DFT results

With r2SCAN+rVV10, we obtain for pilsenite (Bi4Te3) a width of the photon-energy range with indefinite permittivity of 0.00 eV, a C* (CIE L*C*h) of 3, a CIE L* of 88, a red–green coordinate a* of -3, a colour coordinate b* of -2 and a solar-weighted absorptance of a planar surface of 34 %.
With r2SCAN, we obtain for strontium zincate [P4/mmm, #123] a net magnetic moment μ of 0.00 μB/atom.
Calculations on pyrochlore holmium digermanate with r2SCAN yield a high-frequency dielectric constant of 4.07, a lowest optical phonon frequency at Γ of 58 1/cm, a highest zone-centre vibrational frequency including the LO shift of 764 1/cm and a mean wavenumber of the polar vibrational modes of 193 1/cm.
Calculations on lead thiohypodiphosphate [P21/c, #14] with r2SCAN+rVV10 yield an E_form of -0.55 eV per atom.
With r2SCAN+rVV10, we obtain for potassium metaborate [R-3c, #167] (remark: without LO-TO splitting) a highest optical phonon frequency at Γ of 1550 1/cm.
With r2SCAN, we obtain for TiRuRhIn [R-3m] an atomic volume of 15.4 Å³ per atom.
Calculations on BaMgAs2O7 [P21/c, #14] (gap: G0W0, wavelength: 205, thickness: 500) with G0W0 from r2SCAN yield a calculated G0W0 band gap to which the spectrum is shifted of 7.00 eV.
With r2SCAN, we obtain for Li2BaPb [F-43m, #216] a density of 4.88 g/cm^3, an energy above the convex hull of competing phases of 175 meV atom⁻¹ and a cohesive energy per atom of 2.36 eV per atom.
Calculations on La4Ge3S12 [R3c, #161] with r2SCAN+rVV10 yield a net magnetic moment μ of 0.00 μB/atom.
With r2SCAN, we obtain for Pt4Si [P4/nmm, #129] an E_form of -0.48 eV per atom.
Calculations on CuBS2 [I-42d, #122] with r2SCAN yield a density of 4.08 g/cm^3 and an energy above the convex hull of competing phases of -15 meV atom⁻¹.
With the Bethe-Salpeter equation (on r2SCAN's bands), we obtain for GaB2F7 [P1, #1] a lowest singlet exciton binding energy from the Bethe–Salpeter equation of 1.898 eV, a first bright exciton energy above S1 of 0.000 meV, a total oscillator strength per unit volume of the lowest-energy bright exciton of 5.26 per nm³, an oscillator strength of the first bright exciton along its strongest polarization direction of 15.8 per nm³ and a singlet–triplet exchange splitting of the lowest exciton of 2541.7 meV.